CaLaNi2Si4 (space group Amm2, No. 38)
functional: r2SCAN meta-GGA
mean atomic volume: 17 Å3/atom

SrAuIn2Ge (space group I4mm, No. 107), +1% uniaxial strain along [110]
functional: HSE06 hybrid DFT
remark: without LO-TO splitting
highest phonon wavenumber at q = 0 (without LO–TO splitting): 209 cm^-1

Mg2ZrRh4In (space group P4/mmm, No. 123)
functional: GGA-PBEsol
lowest zone-center optical phonon frequency (negative if imaginary): 111.0 cm^-1
phonon contribution to the basal-plane electrical resistivity at room temperature: 7.266 uOhm cm
phonon-limited resistivity along the c axis at room temperature: 6.491 uOhm cm
λe-ph: 0.093
mean free path le of conduction electrons at room temperature: 35.23 nm

GeBiTe3 (space group R-3, No. 148), +4.5% uniaxial strain along [1-100]
functional: rVV10
remark: without LO-TO splitting
highest phonon wavenumber at q = 0 (without LO–TO splitting): 264 cm^-1

PtCu3 (space group Cmmm, No. 65), on the lattice of PtPd3
functional: DFT-LDA
DOS near EF (about ±0.2 eV): 0.428 states/eV per atom
Fermi-surface average of vF: 5.993 10⁵ m/s

GdCuMnGe2 (space group I-4m2, No. 119)
functional: r2SCAN meta-GGA
lowest zone-center optical phonon frequency (negative if imaginary): 91.34 cm^-1

SrHfCu4Al2 (space group P-6m2, No. 187)
functional: r2SCAN+SOC
DOS near EF (about ±0.2 eV): 0.465 states/eV per atom

CaMn2P2 (space group P-3m1, No. 164), +0.75% uniaxial strain along [0001]
functional: r2SCAN meta-GGA
net spin moment: 1.2 Bohr magnetons per atom

NaRhS2 (space group P-3m1)
functional: r2SCAN meta-GGA
orientationally averaged effective hole mass (harmonic average): 1.338 m_0

TiAuAl (space group P-6m2, No. 187)
functional: r2SCAN meta-GGA
ρ(300 K): 35 uOhm cm

TaAu (space group P4/nmm)
functional: r2SCAN meta-GGA
mean atomic volume: 18 Å3/atom

CsBiTe2 (space group R-3m)
functional: DD-RSH-CAM
theoretical direct gap Eg,dir: 1.812 eV